First-principles data

Compound, Space group, System, Method, Result, experimental value
monoclinic lithium cobalt vanadium oxide LiCoVO₄, C2/c, -, r²SCAN+U, density 4.27 g/cm³, "LiCoVO4 (spinel, Fd-3m): density = 4.238 g/cm³ (X-ray density)"
BiPtO4, C2/c, -, r²SCAN+rVV10, density 10.70 g/cm³; energy above competing phases 89 meV/atom; cohesive energy 4.26 eV/atom; states at Fermi level 0.45 per eV per atom, -
Mn2TiSi, P4/mmm, -, OFR2, density 6.52 g/cm³; states at Fermi level 0.53 per eV per atom, -
Mn6P2Te3, Cmme, -, r²SCAN+rVV10, density 5.06 g/cm³; cohesive energy 3.74 eV/atom, -
monoclinic SrHfPtAu₂ intermetallic, P2₁/m, -, r²SCAN, density 12.76 g/cm³; energy above competing phases 70 meV/atom; cohesive energy 5.03 eV/atom; states at Fermi level 0.37 per eV per atom, -
monoclinic ScPmSiO₅, C2/c, -, r²SCAN+rVV10, density 4.84 g/cm³; energy above competing phases 18 meV/atom, -
tetragonal MgMn₂ZnSn₂ intermetallic, P4mm, -, r²SCAN, density 6.05 g/cm³; energy above competing phases 63 meV/atom; cohesive energy 2.75 eV/atom; states at Fermi level 0.53 per eV per atom, -
triclinic copper indium selenide Cu₅InSe₄, P1, -, r²SCAN+rVV10, density 6.35 g/cm³; energy above competing phases 52 meV/atom; cohesive energy 3.67 eV/atom, -
V2OS3, P-1, -, r²SCAN+rVV10, density 3.63 g/cm³; energy above competing phases 81 meV/atom; cohesive energy 5.05 eV/atom; states at Fermi level 0.12 per eV per atom, -
orthorhombic CaMnO₄Se, Pnma, -, r²SCAN+U, density 3.86 g/cm³; energy above competing phases 147 meV/atom, -
monoclinic strontium lanthanum manganese oxide SrLa₂MnO₆, Pc, -, r²SCAN+U, density 6.09 g/cm³; energy above competing phases 83 meV/atom, -
CuMgFeO3, P21/m, -, r²SCAN+U, density 4.96 g/cm³; energy above competing phases 28 meV/atom, -
CdTe, Pnma, -, r²SCAN+rVV10, density 6.01 g/cm³; cohesive energy 2.34 eV/atom, "CdTe (F-43m): density = 5.85 g/cm³ (300 K), cohesive energy = 2.2 eV per atom"
rhombohedral hafnium niobium carbide HfNbC₂, R3̄m, -, r²SCAN, density 10.38 g/cm³; energy above competing phases -6 meV/atom; cohesive energy 7.89 eV/atom; states at Fermi level 0.31 per eV per atom, -
cubic Ti₃Cu₂Al intermetallic, Fd3̄m, -, r²SCAN, density 5.49 g/cm³; cohesive energy 4.47 eV/atom; states at Fermi level 0.853 per eV per atom, -
orthorhombic hafnium nitride Hf₃N₄, Pnma, -, r²SCAN, density 12.19 g/cm³; cohesive energy 7.26 eV/atom, "Hf3N4 (cubic (c-Hf3N4), I-43d): density = 13.06 g/cm³"
triclinic copper indium tungsten oxide CuIn₂WO₄, P1̄, -, r²SCAN, density 8.19 g/cm³; energy above competing phases 69 meV/atom; cohesive energy 5.01 eV/atom; states at Fermi level 0.08 per eV per atom, -
monoclinic gold tantalum selenide AuTaSe, C2/m, -, r²SCAN+rVV10, density 13.12 g/cm³; energy above competing phases 78 meV/atom; cohesive energy 5.40 eV/atom; states at Fermi level 0.44 per eV per atom, -
monoclinic TiGeO₂, P2/m, -, r²SCAN+U, density 4.47 g/cm³; energy above competing phases 52 meV/atom; states at Fermi level 0.03 per eV per atom, -
CoAlO3, P63/mmc, -, r²SCAN, density 4.97 g/cm³; cohesive energy 5.59 eV/atom, -
ScGa2N3, R3m, no spin, r²SCAN, density 5.42 g/cm³; cohesive energy 5.09 eV/atom; states at Fermi level 0.062 per eV per atom, -
cubic MgCo₄Ni₈Zn₃ intermetallic, Pm3̄m, -, r²SCAN, density 8.34 g/cm³; cohesive energy 3.91 eV/atom; states at Fermi level 0.48 per eV per atom, -
tetragonal Al₂AgSbSe₂, I4̄m2, -, r²SCAN+rVV10, density 4.70 g/cm³; energy above competing phases 123 meV/atom; cohesive energy 3.63 eV/atom, -
SrSc2O4, Cmcm, no spin, r²SCAN, density 4.56 g/cm³; cohesive energy 6.65 eV/atom, SrSc2O4 (Pnma): density = 4.59 g/cm³